Simulation summary

| Compound | Symmetry | System | Theory | Result |
|---|---|---|---|---|
| RhPtZnCd | Pmmm | in the unit cell of RhPtZnIn | r2SCAN+D3(BJ)-ATM | DOS within ~0.2 eV of E<sub>F</sub> 0.402 states/eV per atom |
| MgPd<sub>5</sub> | Cmmm | (001) biaxial strain, ε = +1.2% | GGA-PBEsol | DOS within ~0.2 eV of E<sub>F</sub> 1.052 states/eV per atom; energy difference ΔE with respect to the unstrained lattice 2.038 meV atom⁻¹; ⟨σ<sub>∥</sub>⟩ (tension positive) 1.693 GPa |
| HfNbV<sub>2</sub>C<sub>4</sub> | P2/m | in the unit cell of HfNbTi<sub>2</sub>C<sub>4</sub> | HSEsol+SOC | DOS within ~0.2 eV of E<sub>F</sub> 0.377 states/eV per atom |
| PdNiAgSn | I-4m2 | - | rev-vdW-DF2 | DOS within ~0.2 eV of E<sub>F</sub> 0.495 states/eV per atom; mean carrier speed at the Fermi energy 7.204 10⁵ m/s |
| AuIn2 | Fm-3m | - | GGA-PBEsol | DOS within ~0.2 eV of E<sub>F</sub> 0.343 states/eV per atom; mean carrier speed at the Fermi energy 11.60 10⁵ m/s; polarization-averaged intraband plasma energy 7.382 eV; ρ × λ (directional average) 11.17 10⁻¹⁶ Ω m² |
| Nb3W2Al | P4/mmm | on the lattice of V3W2Al | GGA-PBEsol | DOS within ~0.2 eV of E<sub>F</sub> 0.583 states/eV per atom; polarization-averaged intraband plasma energy 5.041 eV; free-carrier plasma energy in the ab plane 5.016 eV; free-carrier plasma energy in the c direction 5.093 eV; ρ × λ (directional average) 10.05 10⁻¹⁶ Ω m²; (ρλ)_ab 10.39 10⁻¹⁶ Ω m² |
| HfZrCO | P4/mmm | on the lattice of HfZrCN | HSE | DOS within ~0.2 eV of E<sub>F</sub> 0.284 states/eV per atom; mean carrier speed at the Fermi energy 9.391 10⁵ m/s |
| ScZrN | P-6m2 | - | LDA | DOS within ~0.2 eV of E<sub>F</sub> 0.358 states/eV per atom |
| Fe<sub>5</sub>NiGa<sub>2</sub> | I4/mmm | (100) biaxial strain, ε = -3% | r²SCAN | DOS within ~0.2 eV of E<sub>F</sub> 0.512 states/eV per atom; spin polarization around the Fermi energy -61.40 %; max. atomic spin moment m<sub>s</sub> 2.645 μB; energy difference ΔE with respect to the unstrained lattice 26.69 meV atom⁻¹; ⟨σ<sub>∥</sub>⟩ (tension positive) -12.58 GPa |
| Sc<sub>2</sub>GeTe | R3m | - | LDA | DOS within ~0.2 eV of E<sub>F</sub> 0.309 states/eV per atom; mean carrier speed at the Fermi energy 4.198 10⁵ m/s; E − E(P63/mmc) 86.46 meV atom⁻¹ |
| Sn<sub>6</sub>PbSi<sub>3</sub> | R3m | in the unit cell of Sn<sub>6</sub>GeSi<sub>3</sub> | r²SCAN | DOS within ~0.2 eV of E<sub>F</sub> 0.142 states/eV per atom |
| HfGe | Fm-3m | - | LDA | DOS within ~0.2 eV of E<sub>F</sub> 0.275 states/eV per atom; mean carrier speed at the Fermi energy 4.894 10⁵ m/s; polarization-averaged intraband plasma energy 2.799 eV; ρ × λ (directional average) 32.85 10⁻¹⁶ Ω m² |